First-principles data

Q: What does ωB97M-V//ωB97X-D3(BJ) give for the gas-phase dissociation ZrEtCl2⁺ → ZrEtCl⁺ + Cl (remark: not checked against measurements)?
A: The ΔE_diss(0 K) is 4.89 eV.

Q: What does ωB97M-V//ωB97X-D3(BJ) give for removal of one neutral oxygen atom from gaseous P(O)H2⁻ to leave PH2⁻ (remark: not checked against measurements)?
A: The ΔE_diss(0 K) is 5.27 eV.

Task: estimate the ωB97M-V//ωB97X-D3(BJ) result for the gas-phase dissociation AlH(nPr)⁻ → AlH⁻ + nPr (remark: not checked against measurements).
Answer: ΔE_diss(0 K) 2.62 eV

Q: What does ωB97M-V//ωB97X-D3(BJ) give for the gas-phase dissociation SiF3(StBu)⁻ (in loosely held pieces) → SiF2(StBu)⁻ + F (remark: not checked against measurements)?
A: The ΔE_diss(0 K) is 5.47 eV.